{"compound": "Nb4SnSiC2", "space_group": "P-6m2", "method": "r²SCAN", "zz component of the Sn electric-field-gradient tensor in its principal axis system [×10²¹ V/m²]": -25.2, "EFG asymmetry parameter η at the Sn site": 0.00, "zz component of the Si electric-field-gradient tensor in its principal axis system [×10²¹ V/m²]": -4.96, "EFG asymmetry parameter η at the Si site": 0.00, "zz component of the C electric-field-gradient tensor in its principal axis system [×10²¹ V/m²]": 0.02}
{"compound": "Bi4SiTe7", "space_group": "P-3m1", "method": "r²SCAN+rVV10", "B_0 [GPa]": 32}
{"compound": "Ag2 Ca3", "space_group": "P4/mbm, #127", "method": "r²SCAN", "plasma frequency ω_p [eV]": 3.88, "square root of the mean-square Fermi velocity [×10⁵ m/s]": 4.73, "ρλ [×10⁻¹⁶ Ω m²]": 16.8, "lowest plasma frequency ω_p [eV]": 3.80, "maximum plasma frequency [eV]": 4.03, "resistivity–mean free path product along the best axis [×10⁻¹⁶ Ω m²]": 15.5}
{"compound": "Au15 Pd1", "space_group": "P-6m2, #187", "method": "r²SCAN", "plasma frequency ω_p [eV]": 7.71, "square root of the mean-square Fermi velocity [×10⁵ m/s]": 12.0, "ρλ [×10⁻¹⁶ Ω m²]": 10.2, "lowest plasma frequency ω_p [eV]": 7.68, "maximum plasma frequency [eV]": 7.73, "resistivity–mean free path product along the best axis [×10⁻¹⁶ Ω m²]": 10.2}